Q: What does r2SCAN give for the (101) facet of orthorhombic Na$_2$MoO$_4$ (sodium molybdate) (Pnma)?
A: The surface energy per unit area is 0.4 J/m².

Q: What does r2SCAN give for a monoclinic Zn$_{24}$Be$_7$PtTe$_{32}$(42-1) slab (C2)?
A: The surface energy per unit area is 0.3 J/m².

Task: estimate the r2SCAN+U+rVV10 result for the (101) surface of CrOF3 (P41) (remark: may be polar).
Answer: surface energy per unit area 0.4 J/m²

Q: What does r2SCAN+U give for the (110) facet of orthorhombic Sr$_2$CuO$_3$ (distrontium cuprate) (Immm)?
A: The surface energy per unit area is 0.9 J/m².

Task: estimate the r2SCAN result for a rhombohedral Nb$_{14}$Pd$_7$Mo$_8$Se$_8$S$_{32}$(0001) slab (R3m).
Answer: surface energy per unit area 0.2 J/m²

Q: What does r2SCAN give for a cubic Fe$_6$Ga$_2$N(311) slab (Fm-3m)?
A: The surface energy per unit area is 1.7 J/m².

Task: estimate the r2SCAN result for a monoclinic ZrTa$_3$N$_6$(10-1) slab (P2$_1$/m).
Answer: surface energy per unit area 1.5 J/m²

Q: What does r2SCAN+rVV10 give for an orthorhombic LaWB$_4$(010) slab (Cmmm)?
A: The surface energy per unit area is 2.4 J/m².

Task: estimate the r2SCAN result for the (111) surface of Re5B2P (I4/mcm).
Answer: surface energy per unit area 2.4 J/m²

Task: estimate the r2SCAN+rVV10 result for the (131) surface of Sr6Bi2Te3 (C2/m).
Answer: surface energy per unit area 0.4 J/m²

Q: What does r2SCAN give for a rhombohedral CaZr$_2$O$_2$(01-12) slab (R-3m)?
A: The surface energy per unit area is 1.6 J/m².

Task: estimate the r2SCAN+D4 result for the (010) surface of GeSe (Pnnm).
Answer: surface energy per unit area 0.3 J/m²